With HSE06, we obtain for a 2D sheet of beta-gallium(II) sulfide [P6_3/mmc, #194] (1 layer) an ionization energy of 6.86 eV. In the lab, GaS (P63/mmc) shows an ionisation energy of 6.5 eV.
With PBE, we obtain for the (10-10) surface of CoCu3Sn4 [P-3m1] (10.4 Å film) (remark: doubtful: it includes the strain energy of another functional's geometry) a surface energy of 0.90 J/m2.
Calculations on neutral interstitial Cu (Cu_i) in monoclinic hafnium oxide (24-atom cell, O-rich) with AM05 (remark: doubtful: it includes the strain energy of another functional's geometry) yield a formation energy of 4.62 eV.
With r²SCAN, we obtain for the (100) surface of orthorhombic AlGa3Ni2La2 [Cmmm, #65] (4.2 Å film) (remark: doubtful: it includes the strain energy of another functional's geometry) a surface energy of 1.31 J/m2.
Calculations on monoclinic CdZn3Mg2O6 [Cm, #8] with SevenNet-l3i5 (machine-learned potential) yield a volume of 13.1 Å³/atom.
With MEAM (force field), we obtain for the (110) surface of B2 PdCu [Pm-3m] (14.7 Å film) a surface energy of 1.48 J/m2.
With PBEsol, we obtain for the (010) surface of orthorhombic magnesium silicon phosphide [Pna2_1, #33] (12.1 Å film) an electron affinity of 3.99 eV.
With HSE06@PBE, we obtain for the (100) surface of orthorhombic HfSnO4 [Cmmm, #65] (10.2 Å film) a computed smallest direct gap of 2.933 eV.